Crystal & Case & Method & Remark & Result \\
\hline
OH-terminated amorphous SiO2 (4.1 OH nm⁻²) & HfCl4 adsorbed on a full inhibitor layer of octylphosphonic acid (bound by OctPO3H2 + OH* → PC8H18O3* + H2O; 4.1 per nm²), 1.45 nm² cell & ωB97M-V//r2SCAN+rVV10 & not checked against measurements; one patch of a glass that a learned potential made; the slab has a lower form & molecular adsorption energy (negative if bound) -0.55 eV \\
clean W(110) & reaction [C6H12BO2]* + MoCl5 → Cl* + [C6H12BO2]MoCl4* at a full inhibitor layer of pinacolborane (bound by HBpin → BC6H12O2* + ½ H2; 2.7 per nm²), 1.48 nm² cell & optB88-vdW//r2SCAN+rVV10 & not checked against measurements; the top may be a constrained point on the way into the layer; the top may be too high & transition-state energy (relative to the separated reactants) 0.31 eV \\
pristine TiN(100) & reaction Y(MeCp)3 → C18H20Y* + H* (by C-H scission, on the surface's metal atoms; Y(MeCp)3 = tris(methylcyclopentadienyl)yttrium) at a full inhibitor layer of aniline (bound by aniline → C6H6N* + ½ H2; 4.5 per nm²), 1.78 nm² cell & optB88-vdW//r2SCAN+rVV10 & not checked against measurements; a higher saddle may lie on the way; from a constrained structure, not a true saddle & transition-state energy (relative to the separated reactants) 2.59 eV; activation barrier (from the adsorbed state) 3.35 eV; shift of the transition-state energy by the inhibitor (inhibited less uninhibited surface, each at its best site) 2.65 eV \\
OH-terminated amorphous HfO2 (6.7 OH nm⁻²) & reaction [C8H11O2Si]* + HfCp(NMe2)3 → NMe2* + [C8H11O2Si]Hf(C5H5)(NMe2)2* (HfCp(NMe2)3 = (cyclopentadienyl)tris(dimethylamido)hafnium) at a full inhibitor layer of trimethoxy(phenyl)silane (bound by SiPh(OMe)3 + H* → SiC8H11O2* + CH4O; 2.5 per nm²), 1.19 nm² cell & HSE06-D3(BJ)//r2SCAN+rVV10 & not checked against measurements; from a constrained structure, not a true saddle; one patch of a glass that a learned potential made & transition-state energy (relative to the separated reactants) 3.40 eV; activation barrier (from the adsorbed state) 4.23 eV \\
clean Cu(111) & reaction Co(CO)3(NO) → Co(CO)2(NO)* + CO* at a full inhibitor layer of aniline (bound by aniline → C6H6N* + ½ H2; 5.4 per nm²), less one molecule per cell,, 1.48 nm² cell & rev-vdW-DF2//r2SCAN+rVV10 & not checked against measurements & reaction energy (from the separated reactants to the adsorbed products) 1.32 eV \\
clean Ru(0001) & reaction PC4H11O3* + PC4H10O3* → P2C8H19O5* + H2O* at a full inhibitor layer of butylphosphonic acid (bound by BuPO3H2 → PC4H10O3* + ½ H2; 5.7 per nm²), 1.57 nm² cell & transition-state theory on optB88-vdW//r2SCAN+rVV10 & r2SCAN+rVV10 missed its lab check on layers' densities and losses; a lower path may exist; faster ways of decomposing weren't searched; other bonds change too; the product can fall back, so it assumes a further step that takes 1 s; the products may lie far above their lowest places; with estimated vibrations & log10 of the net rate per site in s⁻¹, ignoring competing reactions (150 °C) -10.6; log10 of the net rate per site in s⁻¹, ignoring competing reactions (250 °C) -8.6; log10 of the net rate per site in s⁻¹, ignoring competing reactions (350 °C) -7.2; log10 of the net rate per site in s⁻¹, ignoring competing reactions (450 °C) -6.2 \\